Formula & Space group & Theory & Remark & Energy of mixing from NbGa3 and NbAl3 in the I4/mmm structure [meV/atom] \\
\hline
NbAl$_{2}$Ga & I$\bar{4}$m2, no. 119 & DFT (PBE) & doubtful & -1.119 \\